Formula  System  Method  Remark  Adsorption energy (negative if bound) [eV]
Mo(NtBu)2(NMe2)2 adsorbed on amorphous SiO2 with 4.1 F per nm²  coverage 0.69 per nm², intact  HSE06-D3//r2SCAN+rVV10  not checked against measurements; one small patch, and a learned potential made the glass; the surface is metastable, as it has a lower form  -0.97
iPrOH adsorbed on Si(111), with one H on each top Si atom  coverage 0.87 per nm², intact  HSE06-D3//r2SCAN+rVV10  not checked against measurements  -0.32